DFT results

At the vdW-DF-cx level, orthorhombic SrO4I2 (Ccce, No. 68) (remark: doubtful: it relaxed to a cell whose proportions differ from the given one's by over 8%) shows a min. optical phonon freq. at Γ (imag. as negative) of 28.45 1/cm.
According to AK13, Y2ScInN4 (Pmm2) (-3.6% uniaxial strain along [001], other dimensions held) has a calculated smallest direct gap of 1.367 eV.
According to RPA@r2SCAN, V4C3 (R-3m) has a ΔEf of -0.5 eV atom⁻¹.
At the CHGNet 0.3.0 (machine-learned potential) level, Be2SSe (P-4m2) (+1.6% uniaxial strain along [110]) shows a strain energy of 0.542 meV per atom and a tension-positive uniaxial stress of 0.612 GPa.